With PBE, we obtain for TaTi3Si4 [Pmmm] (+1.6% uniaxial strain along [100]) a calculated band gap of 0.00 eV. With PBE, we obtain for Ru$_2$CuP$_2$I$_2$ [F-43m] (+1% uniaxial deformation along [111]) (remark: doubtful) a longest P bond length in the first coordination shell of 2.454 Å and a mean strain normal to the load axis of -0.215 %.